compound	symmetry	case	method	calculated bandgap energy [eV]	expt.
alpha-quartz silica	P3_121	+2% biaxial strain in the (11-20) plane	PBE+D3	5.56	unstrained SiO2 (quartz, P3121): band gap = 9.0 eV (approximate)
CoNi3Ge4	R3	on the lattice of CoNi3Si4	DFT-r2SCAN	0.00	-